DFT results

RPBE on r2SCAN geometries gives dissolved Sn in MoP (P-6m2) (rich limits set by the pure elements or spontaneous vacancies, ignoring other compounds) (remark: the same calculation in r2SCAN missed its lab check) an equilibrium activation energy for diffusion by the P vacancy mechanism, relative to its most stable site (Mo-rich limit) of 3.52 eV and an equilibrium activation energy Q for diffusion via P vacancies in the P-rich limit, measured from its lowest-energy site of 4.78 eV.